DFT results

monoclinic RaLiBS3 in P21/c, #14 | DFT (r2SCAN) | average QTAIM charge of Li 0.89 e | average QTAIM charge of Ra 1.58 e | average QTAIM charge of B 1.75 e | average QTAIM charge of S -1.41 e
LaMoO4F in C2/m | DFT (r2SCAN) | average QTAIM charge of La 2.33 e | average QTAIM charge of Mo 2.74 e | average QTAIM charge of O -1.07 e | average QTAIM charge of F -0.78 e
SrPdSnSi2 in I4mm | DFT (r2SCAN) | average QTAIM charge of Sr 1.40 e | average QTAIM charge of Pd -1.04 e | average QTAIM charge of Sn -0.21 e | average QTAIM charge of Si -0.07 e
tetragonal InPd6Nb in P4/mmm, #123 | DFT (r2SCAN) | average QTAIM charge of Nb 1.55 e | average QTAIM charge of Pd -0.39 e | average QTAIM charge of In 0.79 e
triclinic PtNi7Fe4 in P-1, #2 | DFT (r2SCAN) | average QTAIM charge of Fe 0.41 e | average QTAIM charge of Ni -0.12 e | average QTAIM charge of Pt -0.81 e
orthorhombic UGe2 in Cmmm, #65 | DFT (r2SCAN) | average QTAIM charge of U 1.38 e | average QTAIM charge of Ge -0.69 e
orthorhombic In4PdCa in Pmma, #51 | DFT (r2SCAN) | average QTAIM charge of Ca 1.38 e | average QTAIM charge of Pd -0.98 e | average QTAIM charge of In -0.10 e
La4Ni5Cu2 in P2/m | DFT (r2SCAN) | average QTAIM charge of La 1.27 e | average QTAIM charge of Ni -0.76 e | average QTAIM charge of Cu -0.65 e
tetragonal Ni9V2Ge in P4/mmm, #123 | DFT (r2SCAN) | average QTAIM charge of V 1.15 e | average QTAIM charge of Ni -0.27 e | average QTAIM charge of Ge 0.14 e
monoclinic ZrSrK2Se4 in P2/m, #10 | r2SCAN+rVV10 | average QTAIM charge of K 0.80 e | average QTAIM charge of Sr 1.47 e | average QTAIM charge of Zr 2.10 e | average QTAIM charge of Se -1.29 e
Ca5Si2O8(CO3) in P21/c | DFT (r2SCAN) | average QTAIM charge of Ca 1.62 e | average QTAIM charge of Si 3.30 e | average QTAIM charge of C 2.37 e | average QTAIM charge of O -1.55 e
Bi4MnTe7 in C2/m | r2SCAN+rVV10 | average QTAIM charge of Bi 0.80 e | average QTAIM charge of Mn 1.00 e | average QTAIM charge of Te -0.60 e